Computed values

ωB97X-D3(BJ) run on pre-reaction complex of the gas-phase insertion CoCl2 + SiF2 → Co(SiClF2)Cl, quartet finished: Co-Cl distance (bond that the reaction breaks) = 2.24 Å, Co-Cl Mayer bond order (bond that the reaction breaks) = 0.70, Co-Si distance (bond that the reaction forms) = 3.07 Å, Co-Si Mayer bond order (bond that the reaction forms) = 0.04, Si-Cl distance (bond that the reaction forms) = 2.48 Å, Si-Cl Mayer bond order (bond that the reaction forms) = 0.49